Q: What does vdW-DF2 give for rhombohedral Ru4Ag3 (R-3m, #166) (biaxial ε_∥ = +2%, (0001) plane)?
A: The density of electronic states g(E) within roughly 0.2 eV on either side of the Fermi level is 1.159 states/eV per atom, the energy relative to the unstrained structure is 13.16 meV/atom and the average in-plane normal stress (+ tensile, − compressive) is 5.721 GPa.

Task: estimate the PBEsol result for monoclinic Sn2Sb2Te3S2 (Cm, #8).
Answer: calculated bandgap energy 0.0 eV

Task: estimate the r2SCAN result for trigonal Ti2WTa3C6 (P-3m1, #164).
Answer: density of electronic states g(E) within roughly 0.4 eV on either side of the Fermi level 0.315 states/eV per atom

Q: What does r2SCAN give for orthorhombic Al6Ag2NiMo (Amm2, #38) (under 3 GPa pressure)?
A: The volume per atom is 15 Å^3/atom.